DFT results

With r2SCAN meta-GGA, we obtain for the (001) surface of PdAsS [P213] (5.9 Å film) a workfunction of 5.17 eV.
With DFT (PBEsol), we obtain for a neutral Zn-on-Hf antisite in Hf2CuZn6 [P-3m1] (27-atom cell, from the pure elements) a formation energy E_f of 1.32 eV.
Calculations on a (11-20) thin film of SrSn2Ge2 (strontium tin germanide) (about 10 Å thick (on the ordered crystal's own axes)) with DFT (PBEsol) yield a N(E) within ~0.2 eV of E_F of 0.534 states/eV per atom.
With MS2, we obtain for a neutral niobium vacancy defect (site 2 of 2) in alpha-NbO2 [I41/a, no. 88] (48-atom cell) a calculated energy of the lowest unoccupied state relative to the highest occupied state of 0.000 eV.